rhombohedral HfZn3Al3 intermetallic (space group #166) by r²SCAN → density 6.046 g/cm3, average distance from each atom to its closest neighbor 2.785 Å, unit-cell edge length a 5.571 Å, unit-cell edge length c 13.97 Å, mean separation ⟨d⟩ between aluminum and its 10 closest neighbors 2.803 Å